According to GW (G0W0@PBE), GaAlN2O8 (C2, monoclinic) (+1.6% biaxial strain in the (001) plane) has a theoretical minimum direct band gap of 6.943 eV.